## O solute at an interstitial site of the Σ27 (1 -4 1)/(-11 -4 5) asymmetric boundary in fcc Rh, 35.4°, site ranked 1 of 146 by stability with a machine-learned interatomic potential (1 = most stable), 1.09 solute atoms/nm²
RPBE results
remark: not checked against measurements
segregation energy vs. lowest-energy bulk site in Rh (E_seg < 0: bound): -1.94 eV

## Ta(NH3)I* → Ta(NH2)I* + H* on the N-terminated ε-TaN(10-11) surface
optB88-vdW//rev-vdW-DF2 results
remark: this method puts whole depositions too far uphill
reaction energy with each species adsorbed separately: -1.47 eV

## gas-phase dissociation C6F14⁻ (much stretched) → n-C4F9 + C2F5⁻, parent molecule: perfluorohexane
ωB97M-V//ωB97X-D3(BJ) results
remark: not checked against measurements
E_diss at 0 K: 1.89 eV

## 2H-tungsten disulfide, Br substituting for S
DD-RSH-CAM results
minimum Br–W interatomic distance in charge state +1: 2.56 Å
magnitude of the Br displacement from its lattice site for defect charge +1: 0.22 Å
minimum Br–W interatomic distance in charge state 0: 2.59 Å
magnitude of the Br displacement from its lattice site for defect charge 0: 0.33 Å

## COOH adsorbed on Mo(321)
rev-vdW-DF2 results
remark: this method missed its lab check
formation energy E_f with respect to gaseous H2O, CH4 and H2: 0.37 eV

## InGaZnO4 (amorphous, low density, 5.53 g/cm³), In atom (bonded to 5 O; to 6 O without the defect; 2.74 Å from the defect) at an O vacancy holding one H (charge -1; as H on metal; the missing O was bonded to 4 In; nearest metals In at 1.9 Å, In at 2.0 Å, In at 2.5 Å, In at 2.7 Å and Ga at 3.6 Å)
HSE06 on r2SCAN geometries results
remark: such values missed their lab check, which had only other elements; a learned potential made the glass; metals trap two of the electrons, and in HSE06 such forms are almost never as stable as charge +1; includes a lasting rearrangement of the glass
nuclear quadrupole interaction constant C_Q(¹¹⁵In): 234 MHz

## fluorinated monoclinic HfO2(-111) with a surface F density of 18.3 × 10¹⁴ cm⁻², C atom (bonded to 3 H and C; one of 2 alike) of intact adsorbed acetylacetone (enol), at a coverage of 0.76/nm²
r2SCAN ΔSCF on r2SCAN+rVV10 geometries results
remark: not checked against measurements; the surface is metastable, as it has a lower form; a bond of the surface opens
C 1s binding energy shift relative to C bonded to 3 H and C in gas-phase Hacac (1.50 Å from its heavy neighbor): 1.45 eV
initial-state part of the C 1s shift (relative to C bonded to 3 H and C in gaseous Hacac, 1.50 Å from its heavy neighbour): 2.36 eV
final-state (screening) part of the C 1s shift (relative to C bonded to 3 H and C in gaseous Hacac, 1.50 Å from its heavy neighbour): -0.91 eV

## diamond-cubic germanium, B–vacancy pair, at the measured lattice, charge 0, spin 1/2, about Cs symmetry, nucleus: Ge with 4 Ge at 2.45 to 2.47 Å, 2.47 Å from the atom with the most spin, mean of 2 alike
DD-PBE0 on HSE06 geometries results
remark: sensitive to the k-mesh; the isotropic part lacks core polarization
isotropic component of the germanium-73 hyperfine tensor: -7.01 MHz
⁷³Ge dipolar hyperfine constant T (A∥ = a_iso + 2T): -2.05 MHz

## bare (0001)-oriented ruthenium surface, S atom (in CH3S; bonded to C, and to 3 Ru of the surface) of reacted MeSH (split into CH3S (on Ru) and H (on Ru)), at a coverage of 0.99/nm²
r2SCAN on r2SCAN+rVV10 geometries results
remark: other products may be lower
ground-state Bader charge of S: -0.31 e
atoms-in-molecules (AIM) charge on S with the core vacancy present and its charge counted: -0.35 e
adsorbate Bader electron gain in the core-hole state (overstates charge transfer): 0.90

## nitrogen–tungsten neutral-atom pair in isolation, lowest of the calculated electronic states
scalar-relativistic r2SCAN results
energy of the HOMO with the atoms 0.2 Å apart: -3.13 eV
energy of the HOMO with the atoms 0.25 Å apart: -3.12 eV
energy of the HOMO with the atoms 0.3 Å apart: -3.14 eV
energy of the HOMO with the atoms 0.35 Å apart: -3.33 eV
energy of the HOMO with the atoms 0.4 Å apart: -3.62 eV
energy of the HOMO with the atoms 0.45 Å apart: -3.78 eV

## isolated neutral F–F atom pair, lowest electronic state found, unrestricted calculation
scalar-relativistic ωB97M-V results
remark: unlike r2SCAN's
net number of unpaired spins at a separation of 0.45 Å: 2

## α-cristobalite SiO2(101) surface with 4.9 single silanol groups per nm², C atom (in C10H23MoN3; bonded to 3 H and C; one of 6 alike) of the adsorbed product of the step O-Mo(NtBu)2(NMe2)* + O → O-Mo(NtBu)2(NMeCH2)* + OH (earlier: Mo(NtBu)2(NMe2)2 binds at O-H and loses NMe2 as HNMe2), at a coverage of 0.61/nm²
HSE06 ΔSCF on r2SCAN+rVV10 geometries results
remark: its lab check passed, but had no case like this; the product may have lower forms
BE(C 1s) relative to E_vac of the surface prior to adsorption (single-line experimental calibration): 289.93 eV